First-principles data

HfTi3Cu2 in #99 / DFT-PBEsol / DOS near EF (about ±0.2 eV) 0.588 states/eV per atom / Hill-averaged shear modulus GH 59.23 GPa / E_VRH 155.0 GPa / C11 210.8 GPa / C12 81.07 GPa / C13 113.6 GPa
LaAgIn3 in #107 / DFT-PBEsol / DOS near EF (about ±0.2 eV) 0.278 states/eV per atom / Hill-averaged shear modulus GH 29.51 GPa / E_VRH 77.36 GPa / C11 93.17 GPa / C12 50.09 GPa / C13 55.18 GPa
HfZr3Pd2 in #99, at 8 GPa / DFT-PBEsol / DOS near EF (about ±0.2 eV) 0.629 states/eV per atom
VRuPtAu in #47, biaxial ε∥ = +3%, (100) plane / SOGGA / DOS near EF (about ±0.2 eV) 0.973 states/eV per atom / ⟨vF⟩ 2.717 10⁵ m/s / spin polarization near the Fermi level 46.99 % / highest spin magnetic moment among all atomic sites 0.783 Bohr magnetons / E_strain 24.52 meV/atom / ⟨σ∥⟩ (tension positive) 8.732 GPa